Relaxed structures from a DFT study of Sn on Ga's site at the threading edge (a-type) dislocation in GaN (P63mc)

They can include metastable forms and reference structures, such as a clean host or a free molecule. Learned potentials proposed many of the starting structures, and made any amorphous part.

The defect in the dipole's cell (Ga339N340Sn, charge +1), relaxed in r2SCAN:
680
Lattice="27.1075 0 -0.0001 1.6682 27.6389 -0.0003 0 0 10.3674" pbc="T T T"
Ga 19.5 0.201 -0.001
Ga 22.87 0.258 -0.001
Ga 26.266 0.403 0
Ga 2.562 0.569 -0.001
Ga 21.146 13.891 -0.001
Ga 24.171 14.026 0.001
Ga 22.623 16.691 0.009
Ga 25.555 17.024 0.003
Ga 1.448 17.241 0.001
Ga 23.841 19.756 0.015
Ga 26.865 19.955 0.007
Ga 2.87 20.095 0.002
Ga 24.779 22.567 0.007
Ga 28.139 22.739 0.002
Ga 4.341 22.86 -0.001
Ga 19.462 25.126 0.003
Ga 22.896 25.149 0.004
Ga 26.317 25.312 0.004
Ga 2.601 25.475 0.001
Ga 5.962 25.596 -0.001
Ga 21.082 19.223 0.137
N 18.022 8.414 1.944
N 21.157 8.381 1.945
N 24.295 8.444 1.945
N 14.922 8.541 1.943
N 27.397 8.596 1.942
N 3.307 8.819 1.931
N 11.902 8.756 1.936
N 6.122 9.208 1.882
N 9.08 9.156 1.889
N 19.617 11.164 1.937
N 22.685 11.182 1.938
N 16.57 11.28 1.937
N 25.723 11.334 1.939
N 13.58 11.504 1.936
N 1.61 11.559 1.936
N 4.547 11.844 1.918
N 10.652 11.8 1.921
N 7.608 11.941 1.914
N 21.145 13.916 1.929
N 18.121 13.995 1.928
N 24.148 14.065 1.936
N 15.153 14.254 1.935
N 27.127 14.307 1.939
N 3.003 14.54 1.933
N 12.183 14.505 1.932
N 6.058 14.664 1.93
N 9.144 14.654 1.929
N 19.644 16.65 1.907
N 22.59 16.772 1.931
N 16.719 16.989 1.935
N 25.537 17.052 1.943
N 13.739 17.235 1.937
N 1.434 17.26 1.942
N 4.498 17.392 1.939
N 7.6 17.434 1.938
N 10.694 17.382 1.938
N 18.344 19.651 1.894
N 23.845 19.786 1.946
N 15.394 19.953 1.938
N 26.868 19.965 1.948
N 2.87 20.096 1.947
N 12.318 20.099 1.942
N 6.023 20.17 1.946
N 9.183 20.172 1.944
N 17.595 22.51 1.95
N 16.145 0.241 1.966
N 19.501 0.17 1.966
N 22.865 0.224 1.965
N 12.745 0.429 1.965
N 26.261 0.365 1.963
N 2.558 0.534 1.964
N 9.335 0.632 1.969
N 5.959 0.674 1.969
N 17.852 2.91 1.96
N 21.168 2.893 1.959
N 14.513 3.017 1.962
N 24.503 2.963 1.959
N 0.77 3.102 1.96
N 11.114 3.216 1.966
N 4.188 3.286 1.965
N 7.653 3.441 1.979
N 19.534 5.621 1.954
N 22.796 5.638 1.954
N 16.271 5.684 1.955
N 26.08 5.733 1.955
N 12.97 5.829 1.96
N 2.298 5.896 1.958
N 9.571 6.1 1.971
N 5.716 6.168 1.969
N 21.019 19.556 1.961
N 21.297 22.38 1.965
N 24.78 22.542 1.971
N 14.204 22.729 1.957
N 28.141 22.716 1.96
N 4.341 22.842 1.956
N 7.622 22.894 1.955
N 10.898 22.857 1.955
N 19.477 25.092 1.977
N 22.892 25.117 1.975
N 16.043 25.287 1.966
N 26.312 25.275 1.966
N 2.596 25.442 1.962
N 12.645 25.492 1.963
N 5.96 25.571 1.962
N 9.297 25.593 1.962
Sn 19.419 21.377 2.494
Ga 19.505 2.027 2.59
Ga 16.163 2.098 2.59
Ga 22.849 2.072 2.59
Ga 26.221 2.204 2.591
Ga 12.776 2.279 2.592
Ga 2.515 2.375 2.593
Ga 5.942 2.536 2.596
Ga 9.35 2.495 2.596
Ga 21.168 4.737 2.589
Ga 17.887 4.755 2.589
Ga 24.46 4.804 2.588
Ga 0.676 4.937 2.588
Ga 14.587 4.861 2.589
Ga 4.072 5.126 2.592
Ga 11.215 5.059 2.594
Ga 7.67 5.308 2.632
Ga 16.427 7.522 2.59
Ga 19.578 7.46 2.59
Ga 22.745 7.477 2.59
Ga 25.9 7.569 2.59
Ga 1.896 7.718 2.59
Ga 13.323 7.657 2.591
Ga 4.898 7.926 2.588
Ga 10.306 7.871 2.592
Ga 18.06 10.246 2.59
Ga 21.155 10.211 2.591
Ga 24.248 10.276 2.591
Ga 15.004 10.379 2.589
Ga 27.295 10.435 2.589
Ga 12.012 10.6 2.585
Ga 3.181 10.657 2.584
Ga 6.098 10.993 2.582
Ga 9.096 10.954 2.584
Ga 19.611 12.98 2.589
Ga 22.686 12.999 2.591
Ga 16.564 13.105 2.587
Ga 25.711 13.166 2.589
Ga 13.588 13.347 2.584
Ga 1.588 13.399 2.586
Ga 10.624 13.615 2.586
Ga 4.563 13.652 2.586
Ga 7.599 13.739 2.585
Ga 21.147 15.707 2.592
Ga 18.088 15.798 2.585
Ga 24.151 15.884 2.59
Ga 15.147 16.091 2.585
Ga 27.111 16.146 2.59
Ga 12.172 16.333 2.587
Ga 3.005 16.364 2.589
Ga 6.06 16.482 2.588
Ga 9.133 16.471 2.587
Ga 19.638 18.408 2.573
Ga 22.529 18.579 2.596
Ga 16.773 18.818 2.594
Ga 25.433 18.887 2.598
Ga 1.36 19.091 2.592
Ga 13.804 19.07 2.588
Ga 4.467 19.219 2.589
Ga 10.729 19.211 2.587
Ga 7.603 19.261 2.587
Ga 23.189 21.53 2.606
Ga 15.8 21.75 2.582
Ga 26.537 21.772 2.591
Ga 2.728 21.921 2.588
Ga 12.504 21.923 2.584
Ga 5.994 22 2.587
Ga 9.246 22.002 2.586
Ga 21.204 24.246 2.597
Ga 17.704 24.358 2.587
Ga 24.654 24.376 2.595
Ga 28.054 24.545 2.592
Ga 14.29 24.565 2.587
Ga 4.307 24.676 2.59
Ga 7.63 24.731 2.589
Ga 10.944 24.695 2.588
Ga 19.478 26.971 2.59
Ga 22.864 26.98 2.592
Ga 16.074 27.141 2.589
Ga 26.266 27.116 2.593
Ga 2.561 27.279 2.592
Ga 12.668 27.342 2.59
Ga 5.951 27.416 2.591
Ga 9.305 27.443 2.591
Ga 7.586 8.45 2.714
N 17.89 4.768 4.547
N 21.168 4.751 4.546
N 24.456 4.82 4.546
N 14.592 4.878 4.549
N 0.668 4.958 4.547
N 16.435 7.52 4.535
N 19.58 7.462 4.537
N 22.742 7.48 4.537
N 13.341 7.646 4.531
N 25.89 7.566 4.534
N 1.873 7.705 4.528
N 10.338 7.845 4.522
N 4.858 7.899 4.516
N 7.58 8.153 4.508
N 18.056 10.238 4.531
N 21.155 10.206 4.532
N 24.252 10.266 4.532
N 14.998 10.363 4.53
N 27.302 10.416 4.529
N 3.188 10.638 4.524
N 12.002 10.579 4.526
N 9.079 10.908 4.504
N 6.111 10.952 4.499
N 19.606 12.972 4.525
N 22.692 12.988 4.527
N 16.551 13.091 4.525
N 25.73 13.141 4.528
N 13.574 13.327 4.527
N 1.603 13.379 4.529
N 4.576 13.63 4.519
N 10.609 13.591 4.519
N 7.597 13.719 4.515
N 21.145 15.698 4.519
N 18.082 15.791 4.514
N 24.18 15.845 4.522
N 15.146 16.079 4.527
N 27.122 16.127 4.533
N 3.014 16.348 4.53
N 12.165 16.315 4.528
N 6.064 16.47 4.527
N 9.13 16.458 4.526
N 19.643 18.426 4.484
N 22.591 18.493 4.501
N 16.824 18.824 4.53
N 25.426 18.871 4.539
N 1.356 19.081 4.54
N 13.823 19.057 4.534
N 4.467 19.215 4.538
N 10.735 19.204 4.536
N 7.605 19.257 4.536
N 12.516 21.93 4.547
N 5.993 22.01 4.547
N 9.251 22.01 4.546
N 19.506 2.043 4.554
N 16.162 2.118 4.554
N 22.848 2.092 4.553
N 26.219 2.232 4.552
N 12.774 2.307 4.557
N 2.514 2.406 4.556
N 9.347 2.518 4.566
N 5.944 2.559 4.566
N 11.219 5.083 4.558
N 4.064 5.15 4.556
N 7.662 5.319 4.59
N 19.265 21.461 4.609
N 23.113 21.535 4.582
N 15.827 21.766 4.552
N 26.509 21.781 4.56
N 2.717 21.932 4.551
N 21.181 24.197 4.575
N 17.707 24.374 4.557
N 24.641 24.392 4.563
N 14.293 24.589 4.553
N 28.047 24.571 4.556
N 4.306 24.699 4.553
N 10.946 24.714 4.552
N 7.632 24.75 4.552
N 19.478 26.982 4.56
N 22.857 26.986 4.561
N 26.262 27.143 4.556
N 16.072 27.168 4.556
N 2.56 27.31 4.555
N 5.953 27.442 4.557
N 12.665 27.368 4.557
N 9.305 27.465 4.557
Ga 19.5 0.199 5.184
Ga 16.137 0.274 5.183
Ga 22.868 0.254 5.185
Ga 26.265 0.402 5.184
Ga 12.735 0.465 5.182
Ga 2.561 0.569 5.183
Ga 5.958 0.699 5.182
Ga 9.33 0.658 5.182
Ga 17.851 2.934 5.18
Ga 21.169 2.917 5.18
Ga 14.51 3.045 5.179
Ga 24.505 2.99 5.18
Ga 0.771 3.134 5.179
Ga 11.109 3.25 5.179
Ga 4.188 3.322 5.179
Ga 7.65 3.454 5.181
Ga 19.536 5.632 5.178
Ga 16.274 5.694 5.176
Ga 22.796 5.65 5.177
Ga 26.076 5.744 5.175
Ga 12.975 5.84 5.172
Ga 2.292 5.908 5.169
Ga 9.566 6.123 5.168
Ga 5.719 6.202 5.165
Ga 18.022 8.407 5.18
Ga 21.158 8.376 5.18
Ga 24.295 8.436 5.18
Ga 14.924 8.527 5.18
Ga 27.394 8.58 5.178
Ga 11.907 8.733 5.178
Ga 3.298 8.796 5.176
Ga 9.044 9.098 5.159
Ga 6.148 9.152 5.154
Ga 19.612 11.149 5.182
Ga 22.69 11.165 5.183
Ga 16.559 11.261 5.181
Ga 25.737 11.308 5.181
Ga 1.622 11.534 5.177
Ga 13.568 11.48 5.177
Ga 4.566 11.815 5.172
Ga 10.628 11.769 5.172
Ga 7.605 11.915 5.17
Ga 21.145 13.891 5.185
Ga 18.106 13.974 5.182
Ga 24.173 14.023 5.184
Ga 15.134 14.231 5.177
Ga 27.148 14.28 5.18
Ga 3.022 14.517 5.179
Ga 12.163 14.48 5.177
Ga 6.065 14.648 5.177
Ga 9.135 14.636 5.177
Ga 19.63 16.631 5.188
Ga 22.63 16.686 5.192
Ga 16.71 16.973 5.179
Ga 25.556 17.023 5.187
Ga 1.449 17.241 5.185
Ga 13.728 17.213 5.181
Ga 4.506 17.38 5.182
Ga 7.6 17.425 5.18
Ga 10.687 17.368 5.181
Ga 18.408 19.692 5.205
Ga 23.841 19.752 5.206
Ga 15.415 19.941 5.184
Ga 26.865 19.954 5.191
Ga 2.87 20.095 5.185
Ga 12.327 20.092 5.182
Ga 6.025 20.171 5.182
Ga 9.187 20.171 5.181
Ga 17.579 22.542 5.194
Ga 24.773 22.564 5.201
Ga 28.139 22.739 5.188
Ga 14.2 22.75 5.181
Ga 4.341 22.86 5.183
Ga 7.623 22.909 5.181
Ga 10.899 22.873 5.181
Ga 19.462 25.126 5.19
Ga 22.891 25.138 5.193
Ga 16.029 25.326 5.184
Ga 26.316 25.31 5.189
Ga 2.6 25.475 5.185
Ga 12.637 25.521 5.182
Ga 5.962 25.596 5.183
Ga 9.295 25.616 5.182
Ga 21.101 19.184 5.337
Ga 21.259 22.354 5.266
N 22.861 0.22 7.149
N 12.743 0.43 7.149
N 26.259 0.363 7.147
N 2.557 0.533 7.147
N 17.852 2.911 7.144
N 21.167 2.893 7.143
N 14.513 3.018 7.145
N 24.502 2.962 7.143
N 0.769 3.101 7.144
N 4.187 3.285 7.149
N 19.534 5.621 7.137
N 22.796 5.638 7.137
N 16.271 5.684 7.139
N 26.079 5.732 7.138
N 12.97 5.83 7.144
N 2.298 5.895 7.142
N 18.022 8.415 7.128
N 21.157 8.381 7.129
N 24.295 8.443 7.128
N 14.923 8.543 7.127
N 27.398 8.594 7.126
N 3.308 8.818 7.115
N 11.902 8.757 7.12
N 6.122 9.208 7.066
N 9.08 9.157 7.073
N 19.616 11.166 7.121
N 22.684 11.182 7.122
N 16.572 11.283 7.121
N 25.725 11.329 7.123
N 13.582 11.506 7.119
N 1.611 11.558 7.119
N 4.548 11.844 7.102
N 10.652 11.801 7.105
N 7.609 11.941 7.098
N 21.144 13.919 7.114
N 18.123 14.004 7.113
N 24.156 14.051 7.119
N 15.155 14.259 7.119
N 27.13 14.305 7.123
N 3.005 14.539 7.117
N 12.184 14.506 7.116
N 6.059 14.664 7.113
N 9.145 14.654 7.113
N 19.646 16.684 7.103
N 22.614 16.737 7.113
N 16.725 17.002 7.116
N 25.544 17.047 7.128
N 13.741 17.237 7.121
N 1.438 17.26 7.125
N 4.501 17.392 7.123
N 7.601 17.434 7.122
N 10.695 17.382 7.121
N 21.1 19.49 7.127
N 18.381 19.74 7.125
N 23.866 19.778 7.135
N 15.4 19.958 7.12
N 26.877 19.965 7.13
N 2.874 20.097 7.13
N 12.322 20.098 7.126
N 6.025 20.17 7.129
N 9.185 20.171 7.128
N 14.201 22.73 7.141
N 28.136 22.714 7.145
N 4.34 22.842 7.14
N 7.621 22.894 7.139
N 10.898 22.857 7.139
N 16.04 25.291 7.149
N 2.595 25.441 7.146
N 12.644 25.493 7.146
N 5.959 25.57 7.145
N 9.296 25.593 7.146
N 16.144 0.243 7.15
N 19.5 0.171 7.15
N 9.334 0.633 7.153
N 5.959 0.674 7.153
N 11.113 3.217 7.15
N 7.652 3.441 7.163
N 9.57 6.101 7.155
N 5.716 6.168 7.152
N 21.199 22.326 7.21
N 17.594 22.511 7.155
N 24.758 22.53 7.16
N 19.468 25.099 7.158
N 22.879 25.104 7.159
N 26.306 25.271 7.151
Ga 19.505 2.026 7.774
Ga 16.162 2.098 7.773
Ga 22.848 2.07 7.773
Ga 26.22 2.202 7.775
Ga 12.776 2.28 7.776
Ga 2.515 2.374 7.777
Ga 5.942 2.536 7.779
Ga 9.35 2.496 7.779
Ga 21.168 4.737 7.772
Ga 17.887 4.756 7.772
Ga 24.459 4.803 7.772
Ga 0.676 4.936 7.772
Ga 14.586 4.862 7.772
Ga 4.072 5.125 7.776
Ga 11.215 5.059 7.777
Ga 7.67 5.308 7.816
Ga 16.427 7.523 7.774
Ga 19.578 7.461 7.774
Ga 22.745 7.477 7.774
Ga 25.9 7.568 7.773
Ga 1.896 7.716 7.773
Ga 13.324 7.658 7.774
Ga 4.898 7.926 7.772
Ga 10.306 7.872 7.775
Ga 18.06 10.247 7.774
Ga 21.155 10.211 7.774
Ga 24.248 10.276 7.775
Ga 15.005 10.381 7.772
Ga 27.297 10.432 7.773
Ga 12.013 10.601 7.768
Ga 3.182 10.656 7.768
Ga 6.099 10.992 7.766
Ga 9.097 10.954 7.768
Ga 19.611 12.983 7.772
Ga 22.685 13 7.774
Ga 16.567 13.11 7.77
Ga 25.717 13.159 7.774
Ga 13.59 13.349 7.768
Ga 1.59 13.398 7.77
Ga 10.625 13.615 7.769
Ga 4.564 13.652 7.77
Ga 7.6 13.739 7.769
Ga 21.144 15.716 7.771
Ga 18.097 15.814 7.767
Ga 24.167 15.866 7.776
Ga 15.155 16.1 7.768
Ga 27.117 16.144 7.773
Ga 12.174 16.334 7.77
Ga 3.007 16.364 7.773
Ga 6.061 16.481 7.771
Ga 9.135 16.472 7.771
Ga 19.671 18.478 7.759
Ga 22.565 18.54 7.778
Ga 16.805 18.841 7.761
Ga 25.445 18.885 7.781
Ga 1.365 19.091 7.776
Ga 13.813 19.072 7.771
Ga 4.47 19.22 7.773
Ga 10.731 19.211 7.771
Ga 7.605 19.261 7.771
Ga 19.238 21.442 7.771
Ga 23.12 21.508 7.764
Ga 15.807 21.757 7.761
Ga 26.524 21.769 7.77
Ga 2.725 21.921 7.771
Ga 12.505 21.923 7.767
Ga 5.994 22 7.771
Ga 9.246 22.002 7.77
Ga 21.176 24.207 7.769
Ga 17.703 24.356 7.767
Ga 24.642 24.366 7.776
Ga 28.051 24.544 7.775
Ga 14.29 24.566 7.77
Ga 4.306 24.676 7.773
Ga 7.63 24.731 7.773
Ga 10.944 24.695 7.772
Ga 19.478 26.97 7.774
Ga 22.858 26.97 7.773
Ga 16.073 27.143 7.773
Ga 26.262 27.112 7.775
Ga 2.56 27.278 7.775
Ga 12.668 27.343 7.774
Ga 5.951 27.416 7.775
Ga 9.305 27.443 7.774
Ga 7.586 8.45 7.898
N 19.506 2.044 9.738
N 16.162 2.118 9.738
N 22.848 2.094 9.736
N 26.219 2.233 9.735
N 12.774 2.308 9.741
N 2.514 2.406 9.74
N 9.347 2.518 9.75
N 5.943 2.559 9.749
N 17.89 4.769 9.731
N 21.168 4.752 9.73
N 24.456 4.821 9.729
N 14.592 4.878 9.733
N 0.668 4.958 9.73
N 11.218 5.083 9.742
N 4.064 5.15 9.739
N 16.435 7.52 9.719
N 19.58 7.462 9.721
N 22.742 7.48 9.72
N 13.341 7.646 9.714
N 25.89 7.566 9.717
N 1.873 7.706 9.712
N 10.337 7.845 9.705
N 4.858 7.899 9.7
N 7.58 8.153 9.692
N 18.055 10.237 9.715
N 21.155 10.206 9.716
N 24.252 10.267 9.715
N 14.997 10.363 9.713
N 27.301 10.416 9.714
N 3.188 10.638 9.707
N 12.002 10.579 9.71
N 9.079 10.908 9.687
N 6.111 10.952 9.683
N 19.605 12.972 9.709
N 22.692 12.988 9.711
N 16.55 13.09 9.708
N 25.729 13.142 9.713
N 13.572 13.326 9.71
N 1.602 13.379 9.712
N 4.576 13.63 9.703
N 10.608 13.59 9.703
N 7.597 13.719 9.698
N 21.147 15.696 9.699
N 18.077 15.788 9.697
N 24.177 15.849 9.71
N 15.143 16.076 9.71
N 27.121 16.128 9.717
N 3.014 16.348 9.714
N 12.163 16.315 9.711
N 6.063 16.469 9.711
N 9.129 16.458 9.71
N 19.645 18.42 9.672
N 22.579 18.503 9.702
N 16.802 18.81 9.697
N 25.425 18.872 9.724
N 1.355 19.082 9.724
N 13.818 19.056 9.718
N 4.466 19.215 9.721
N 10.733 19.204 9.719
N 7.605 19.257 9.72
N 15.816 21.764 9.735
N 26.509 21.781 9.742
N 2.717 21.932 9.734
N 12.513 21.931 9.731
N 5.993 22.01 9.73
N 9.25 22.011 9.729
N 21.186 24.218 9.75
N 17.704 24.382 9.74
N 24.641 24.395 9.746
N 14.292 24.589 9.738
N 28.047 24.571 9.739
N 4.306 24.699 9.736
N 10.946 24.714 9.736
N 7.632 24.75 9.735
N 19.479 26.983 9.746
N 22.859 26.993 9.743
N 26.263 27.144 9.739
N 16.071 27.17 9.741
N 2.56 27.31 9.739
N 5.953 27.442 9.741
N 12.665 27.368 9.741
N 9.305 27.465 9.741
N 7.662 5.319 9.774
N 19.215 21.452 9.774
N 23.114 21.537 9.752
Ga 5.719 6.202 10.349
Ga 9.043 9.098 10.342
Ga 6.148 9.152 10.337
Ga 18.382 19.682 10.325
Ga 17.574 22.539 10.342
Ga 16.137 0.275 10.365
Ga 12.735 0.466 10.366
Ga 5.958 0.699 10.366
Ga 9.33 0.658 10.366
Ga 17.851 2.934 10.363
Ga 21.169 2.918 10.364
Ga 14.51 3.045 10.363
Ga 24.506 2.992 10.363
Ga 0.771 3.134 10.363
Ga 11.109 3.25 10.363
Ga 4.188 3.322 10.362
Ga 7.65 3.454 10.364
Ga 19.536 5.632 10.361
Ga 16.274 5.694 10.36
Ga 22.796 5.651 10.361
Ga 26.076 5.745 10.358
Ga 12.975 5.84 10.355
Ga 2.292 5.908 10.352
Ga 9.566 6.123 10.351
Ga 18.022 8.407 10.364
Ga 21.158 8.376 10.364
Ga 24.296 8.436 10.363
Ga 14.924 8.527 10.363
Ga 27.394 8.58 10.362
Ga 11.907 8.733 10.362
Ga 3.298 8.796 10.359
Ga 19.612 11.149 10.365
Ga 22.69 11.165 10.366
Ga 16.559 11.261 10.364
Ga 25.736 11.309 10.365
Ga 1.622 11.534 10.361
Ga 13.567 11.48 10.36
Ga 4.566 11.815 10.355
Ga 10.628 11.769 10.356
Ga 7.605 11.915 10.354
Ga 18.105 13.973 10.363
Ga 15.133 14.229 10.36
Ga 27.147 14.28 10.364
Ga 3.022 14.517 10.363
Ga 12.162 14.479 10.361
Ga 6.064 14.648 10.361
Ga 9.134 14.636 10.36
Ga 19.63 16.626 10.356
Ga 16.706 16.969 10.361
Ga 13.726 17.213 10.363
Ga 4.506 17.38 10.366
Ga 7.599 17.425 10.364
Ga 10.686 17.368 10.364
Ga 15.409 19.939 10.364
Ga 12.324 20.092 10.365
Ga 6.024 20.171 10.366
Ga 9.185 20.171 10.365
Ga 21.32 22.377 10.361
Ga 14.198 22.75 10.363
Ga 7.622 22.909 10.365
Ga 10.897 22.873 10.364
Ga 16.03 25.326 10.366
Ga 12.637 25.521 10.365
Ga 9.295 25.616 10.366
